DFT results

Crystal & Symmetry & Case & Method & Remark & Result \\
\hline
wurtzite AlN & P6$_3$mc, #186 & substitutional Si on the Al site complexed with substitutional Ti on the Al site, charge 0, spin 1, about C1 symmetry, nucleus: N with 3 Al at 1.84 to 1.85 Å and 1 Ti at 2.18 Å, 2.18 Å from the atom with the most spin & r2SCAN on HSE06 geometries & - & ¹⁴N NQCC -0.23 MHz; atomic spin population (Voronoi partitioning) 0.039 electrons \\
HfSiO$_4$ & I4$_1$/amd, #141 & substitutional N on the O site complexed with a Si-on-Hf antisite defect, charge -2, spin 1/2, about C1 symmetry, nucleus: N with 2 Si at 1.65 to 1.68 Å and 1 Hf at 2.15 Å, part of the defect, 1.68 Å from the atom with the most spin & HSE06 & the sign means little, as η is near 1 & ¹⁴N NQCC -1.06 MHz; nuclear quadrupole coupling asymmetry η 0.99 \\
m-ZrO$_2$ & - & substitutional N on the O site complexed with a F interstitial defect, charge -1, spin 1/2, on the O site with 3 Zr at a mean 2.09 Å, about C1 symmetry, nucleus: N with 3 Zr at 2.12 to 2.18 Å and 1 F at 2.16 Å, part of the defect and with the most spin & r2SCAN on HSE06 geometries & this charge is never the stable one & ¹⁴N NQCC 5.19 MHz; atomic spin population (Voronoi partitioning) 0.786 electrons \\
h-BN & P6$_3$/mmc, #194 & substitutional Mg on the B site complexed with substitutional O on the N site, at the measured lattice, charge -1, spin 1/2, about Cs symmetry, nucleus: N with 3 B at 1.44 to 1.51 Å and 1 Mg at 2.29 Å, 1.51 Å from the atom with the most spin & r2SCAN on HSE06 geometries & the sign means little, as η is near 1 & ¹⁴N NQCC -0.57 MHz \\
Si2N2O & Cmc21 & N on O's site next to N on O's site, charge +1, spin 1/2, about Cs symmetry, nucleus: N with 1 N at 1.37 Å and 2 Si at 1.84 Å, part of the defect, 1.37 Å from the atom with the most spin & r2SCAN on HSE06 geometries & - & ¹⁴N NQCC 3.91 MHz; atomic spin population (Voronoi partitioning) 0.391 electrons \\
α-GaN & - & substitutional Pt on the Ga site, charge -1, spin 1, about C3v symmetry, nucleus: N with 4 Ga at 1.93 to 1.96 Å, 4.96 Å from the atom with the most spin, mean of 6 alike & r2SCAN on HSE06 geometries & - & ¹⁴N NQCC -0.14 MHz; atomic spin population (Voronoi partitioning) 0.011 electrons \\